Computed values

SCAN gives orthorhombic Al4CO4 [No. 36] (+1% uniaxial strain along [100]) a calculated minimum vertical band gap of 4.425 eV.
PBEsol gives orthorhombic Fe8Rh3Pt2Ni3 [No. 38] (on the lattice of Fe8Co3Pt2Ni3) a DOS within ~0.4 eV of EF of 1.088 states/eV per atom, an electron spin polarization in an energy window around EF of -0.09 % and a max. atomic spin moment ms of 2.586 Bohr magnetons.
WC gives tetragonal Mg2SnSe4 [No. 121] a directional harmonic mean hole mass ⟨1/mh*⟩⁻¹ of 0.531 mₑ.
r2SCAN gives tetragonal La2Pd3CuGa4 [No. 115] (-2.4% uniaxial strain along [100], other dimensions held) an average nearest-neighbour interatomic distance of 2.643 Å, a minimum first-shell coordination distance d_min of Cu of 2.474 Å and a maximum distance from Cu to its first-shell neighbors of 2.510 Å.
PBEsol gives cubic RhPtNiGa [No. 216] (+0.75% biaxial strain in the (110) plane) a density of 13.36 g/cc, an average nearest-neighbour interatomic distance of 2.568 Å, a minimum first-shell coordination distance d_min of Rh of 2.567 Å, a maximum distance from Rh to its first-shell neighbors of 2.597 Å and an out-of-plane strain ε⊥ for the (110) orientation of -0.712 %.
r2SCAN+D3(BJ) predicts that rhombohedral YBr3 [No. 148] has a directional harmonic mean hole mass ⟨1/mh*⟩⁻¹ of 1.155 mₑ, an arithmetic mean of the Voigt and Reuss shear moduli of 6.23 GPa, a Young's modulus (Voigt–Reuss–Hill average) of 15.86 GPa, a stiffness matrix element C11 of 26.97 GPa and a stiffness matrix element C12 of 12.61 GPa.
LDA predicts that paramontroseite VO2 (-2% uniaxial strain along [001]) has a magnetic moment of 0.33 Bohr magnetons per atom.
r2SCAN predicts that tetragonal Cu2InGaS4 [No. 121] has a directional harmonic mean hole mass ⟨1/mh*⟩⁻¹ of 0.362 mₑ.
DD-r2SCANH predicts that trigonal Sr3Ga3Ge2TaO14 [No. 150] (+1% biaxial strain in the (0001) plane) has a calculated band gap of 6.91 eV.
HSEsol gives Bi2RuTiO6 [R-3m] a calculated band gap of 0.64 eV.
TPSS gives orthorhombic Li2Ba2AsBi [No. 38] (remark: doubtful: it includes the strain energy of another functional's geometry) a configurational energy (P-6m2 ordering taken as zero) of -1.004 meV per atom.
PBEsol gives rhombohedral B7N5P2 [No. 160] (-0.75% biaxial strain in the (11-20) plane) a mean atomic volume of 7.2 Å3/atom.
r2SCAN predicts that Mg2Zn4Se5Te [Cm] has a mean atomic volume of 24.9 Å3/atom.
MS-PBEl predicts that monoclinic CuAg5As2S8 [No. 5] (at 2 GPa) has a calculated minimum vertical band gap of 0.738 eV.
r2SCAN gives trigonal TiMoVO6 [No. 163] a density of 5.204 g/cc, an average nearest-neighbour interatomic distance of 1.966 Å, a unit-cell parameter a of 4.931 Å, a c-axis lattice parameter of 8.811 Å and a ⟨d⟩ from the V site to its 6 NNs of 1.963 Å.
PET-OMat-S (machine-learned potential) predicts that orthorhombic WCu5 [No. 38] has a mean atomic volume of 12.7 Å3/atom.
PET-MAD-S 1.6 (machine-learned potential) gives tetragonal Zr8Pt [No. 139] a formation energy from the elements of -0.20 eV atom⁻¹.
EV93 predicts that C4O2Se4 [P21/c] (+0.75% biaxial strain in the (010) plane) has a directional harmonic mean hole mass ⟨1/mh*⟩⁻¹ of 4.250 mₑ.
LDA predicts that monoclinic C6HCl2N3O6 [No. 5] (remark: doubtful: it includes the strain energy of another functional's geometry) has a formation energy from the elements of -0.25 eV atom⁻¹.
DD-RSH-CAM predicts that rhombohedral C5N4 [No. 161] has a calculated minimum vertical band gap of 10.33 eV.
LDA gives orthorhombic In2B4N3As3 [No. 38] (remark: doubtful: it includes the strain energy of another functional's geometry) a formation energy from the elements of 0.34 eV atom⁻¹.
r2SCAN predicts that cubic ScIrCoSi [No. 216] has a θD^el of 391.9 K.
evGW0@r2SCAN gives Xe [Im-3m] a calculated band gap of 10.22 eV. When Xe (solid) is measured, the band gap is 9.28 eV (ionization to conduction band bottom).
MACE-MPA-0 (machine-learned potential) predicts that monoclinic Ga2Al2NSb3 [No. 5] has a lowest q = 0 optical phonon frequency ν_opt (minus sign if imaginary) of 63.18 1/cm.
HSE06+BSE gives cubic Kr [No. 229] an electron–hole binding energy of the lowest direct excitonic state of 2.034 eV, a lowest optically allowed excitonic transition energy of 6.608 eV and a refractive index at λ = 589 nm from the Bethe–Salpeter equation of 1.472. In experiments on Kr (solid, Fm-3m), the exciton binding energy is 1.5 eV (single crystal, n=1 Frenkel exciton) and the refractive index is 1.367 (at 589 nm, 67 K).
r2SCAN+rVV10 gives monoclinic C8H32B6CrO2 [No. 14] (remark: not the ground state; doubtful: the run may have ended in a false, metastable or unconverged electronic or spin state) a magnetic moment of 0.04 Bohr magnetons per atom.
PBEsol+DMFT gives trigonal LiRhSe2 [No. 164] a largest local d moment surviving at long times in the paramagnet of 0.035 Bohr magnetons and a maximum short-time (τ = 0) d-shell moment of 1.165 Bohr magnetons.
HSE06 gives triclinic InNbO4 [No. 2] a density of 6.543 g/cc, an average nearest-neighbour interatomic distance of 1.972 Å, a unit-cell parameter a of 7.016 Å, a lattice parameter b of 7.101 Å and a c-axis lattice parameter of 7.212 Å.
HISS predicts that Fe5Ru4Si3 [Imm2] has a calculated band gap of 0.00 eV.
HSE06 gives monoclinic CdBi2O4 [No. 12] a calculated band gap of 2.63 eV.
r2SCAN+SOC gives tetragonal SrPt2AlGe [No. 129] a DOS within ~0.2 eV of EF of 0.568 states/eV per atom.
r2SCAN predicts that Fe3Co2PdNi6 [Pmm2] (remark: doubtful: it includes the strain energy of another functional's geometry) has a formation energy from the elements of -0.09 eV atom⁻¹.